Simulation summary

## hydroxylated anatase TiO₂(001) surface (4.7 terminal OH/nm²), surface Ti atom (bonded to 5 O, and to I of the adsorbate; 1.5 Å below the adsorbate-free surface's top heavy atom) beside reacted SiH2I2 (split into H2ISi (on O) and I (on Ti)), surface coverage 0.78 nm⁻²
PBEsol ΔSCF on r2SCAN+rVV10 geometries results
remark: its lab check passed, but had no case like this; the real surface's full reconstruction is left out; other products may be lower; less sure for a transition metal in a compound
core-level Ti 2p3/2 binding-energy shift (relative to the substrate's own line): -0.40 eV